Simulation summary

compound & system & method & remark & result \\
\hline
In-Ga-Zn oxide (amorphous, 4:1:1 metal atomic ratio) & O atom (bonded to 3 In and 1 Zn; 3.56 Å from the defect) at an O vacancy holding one H (charge -1; as H on metal; the missing O was bonded to 2 In, 1 Ga and 1 Zn; nearest metals Zn at 1.8 Å, In at 1.8 Å, Zn at 2.5 Å, In at 2.7 Å and In at 3.5 Å) & LAK on r²SCAN geometries & such values missed their lab check; a learned potential made the glass; it may ionize in a larger cell; metals trap two of the electrons, and in HSE06 such forms are almost never as stable as charge +1 & quadrupole coupling C_Q of ¹⁷O 2.76 MHz \\
amorphous In-Ga-Zn oxide (In:Ga:Zn = 1:1:4) & O atom (bonded to 1 In, 1 Ga and 2 Zn; 3.97 Å from the defect) at interstitial H (charge +1; as a hydroxyl; nearest metals Ga at 2.4 Å, Zn at 2.6 Å, In at 2.6 Å, Ga at 3.1 Å and Ga at 3.5 Å) & r2SCAN & such values missed their lab check; a learned potential made the glass; the sign means little, as η is near 1 & quadrupole coupling C_Q of ¹⁷O 2.81 MHz; field-gradient asymmetry η 0.98 \\
In-Ga-Zn oxide (amorphous, 2:1:1 metal atomic ratio) & O atom (bonded to 1 In and 2 Ga at 1.83 to 2.13 Å), quenched structure 6, no defects & r²SCAN with semicore states & such values missed their lab check; a learned potential made the glass & quadrupole coupling C_Q of ¹⁷O 5.20 MHz \\
amorphous ternary oxide containing indium and gallium in a mole ratio of 2 to 1 & O atom (bonded to 3 In; 2.82 Å from the defect) at interstitial H (charge -1; as a hydroxyl; nearest metals Ga at 2.4 Å, In at 2.7 Å, In at 2.8 Å, In at 2.8 Å and In at 3.2 Å) & LAK on r²SCAN geometries & such values missed their lab check; a learned potential made the glass; it may ionize in a larger cell; metals trap two of the electrons, and in HSE06 such forms are almost never as stable as charge +1 & quadrupole coupling C_Q of ¹⁷O 3.06 MHz \\
InGaZnO4 (amorphous, quench rate = 270 K/ps) & O atom (bonded to 1 In, 1 Ga and 1 Zn; 1.74 Å from the defect) at interstitial H (charge +1; as a hydroxyl; nearest metals Ga at 2.3 Å, Ga at 2.7 Å, Zn at 2.7 Å, In at 2.8 Å and Zn at 3.0 Å) & r2SCAN & such values missed their lab check; a learned potential made the glass & quadrupole coupling C_Q of ¹⁷O -4.02 MHz; field-gradient asymmetry η 0.83 \\
In-Ga-Zn oxide (amorphous, 1:2:1 metal atomic ratio) & O atom (bonded to 1 In and 2 Ga; 3.63 Å from the defect) at an O vacancy (charge +2; the missing O was bonded to 1 In, 1 Ga and 1 Zn; nearest metals Zn at 2.1 Å, Ga at 2.7 Å, In at 2.9 Å, Zn at 3.4 Å and Ga at 3.5 Å) & r2SCAN & such values missed their lab check; a learned potential made the glass; includes a lasting rearrangement of the glass & quadrupole coupling C_Q of ¹⁷O 5.72 MHz; field-gradient asymmetry η 0.61 \\
amorphous ternary oxide containing gallium and zinc in a mole ratio of 1 to 1 & O atom (bonded to 2 Ga and 1 Zn; 3.60 Å from the defect) at interstitial H (charge +1; as a hydroxyl; nearest metals Ga at 2.4 Å, Ga at 2.4 Å, Ga at 2.9 Å, Ga at 3.1 Å and Ga at 3.7 Å) & HSE06 on r²SCAN geometries & such values missed their lab check; a learned potential made the glass & quadrupole coupling C_Q of ¹⁷O 6.74 MHz \\
amorphous Ga-Zn oxide (Ga:Zn = 2:1) & O atom (bonded to 2 Ga and 1 Zn at 1.84 to 1.98 Å), defect-free, quenched sample 2 & LAK on r²SCAN geometries & such values missed their lab check; a learned potential made the glass & quadrupole coupling C_Q of ¹⁷O 5.46 MHz \\